Simulation summary

With r²SCAN+D3(BJ), we obtain for CdSnBiSb [I212121] (remark: doubtful: it includes the strain energy of another functional's geometry) a CdSnBi2–CdSnSb2 mixing energy (I-42d endmembers as reference) of -0.279 meV atom⁻¹. With r²SCAN+SOC, we obtain for a (11-20)-oriented surface of ordered Hf0.75Ti0.25P [P3m1] (slab thickness = 5.4 Å) a work function Φ of 4.15 eV. Calculations on a neutral vacant Sb site (site 3 of 3) in Ba2Rh3PdSb4 [P-4m2] (30 atoms per supercell, pure elements as reference) with HSE06 (remark: doubtful: it includes the strain energy of another functional's geometry) yield a formation enthalpy of 2.14 eV. With HSE06, we obtain for a Li dopant on a Zn site in NaZnP [P63/mmc] (substitution level 1/8) a calculated highest occupied to lowest unoccupied eigenvalue gap of 0.000 eV. Calculations on cesium hexafluoroaurate [R-3m] with HSE06 yield a formation energy of -1.55 eV/atom. Calculations on CaAg2In [P63/mmc] with SOGGA (remark: doubtful: it includes the strain energy of another functional's geometry) yield a formation energy of -0.28 eV/atom. With PBEsol, we obtain for a (100)-oriented surface of BaAg2GaGe [P4/nmm] (slab thickness = 6.8 Å) (remark: doubtful) an electronic DOS in a window of about ±0.2 eV centered on the Fermi energy of 0.652 states/eV per atom. Calculations on the (11-20) surface of InBP2 [P3m1] (7.2 Å film) with r2SCAN yield a surface energy γ of -0.02 J m⁻². With r²SCAN+SOC, we obtain for an Ag dopant on a Zr site (8-fold site) in D88 Zr5Si3 (substitution level 1/20) a substitutional energy of 2.25 eV. With v2-sregTM, we obtain for a (100)-oriented surface of Ag5Se2S [Imm2] (slab thickness = 10.9 Å) (remark: doubtful: the cells may differ in a second way, such as a distortion that only some of them made, so their differences needn't come from the stated change) a work function Φ of 5.39 eV. With PBEsol, we obtain for a neutral vacant Pd site in palladium sulfide [P-3m1] (biaxially strained by +2% in the (0001) plane, supercell of 36 atoms, palladium-rich) a formation enthalpy of 0.34 eV. Calculations on V2W2B3C [Cm] with PBEsol yield a calculated band gap of 0.00 eV. With BEEF-vdW, we obtain for neutral interstitial O in Ca3YAu4 [Im-3m] (supercell of 32 atoms) an electronic DOS in a window of about ±0.4 eV centered on the Fermi energy of 0.598 states/eV per atom. Calculations on a sheet of SrBiSe2F [P4/nmm] (2 layers) with HSE06+D3 yield an ionization energy of 5.43 eV. With HSE06, we obtain for a (010)-oriented surface of ordered K0.5Na0.5C [Pnma] (slab thickness = 5.4 Å) an average nearest-neighbour interatomic distance of 1.967 Å, a z_max − z_min of the slab's atomic positions of 3.060 Å and a shortest interatomic distance of 1.254 Å. Calculations on a neutral Y interstitial in Y3ZrO [Pm-3m] (40-atom cell, from the pure elements) with PBEsol yield a formation enthalpy of 3.83 eV.